Simulation summary

Calculations on the (100) surface of HfZrN in Pmn21 (4.9 Å film) with r2SCAN yield an electronic DOS in a window of about ±0.2 eV centered on the Fermi energy of 0.865 states/eV per atom.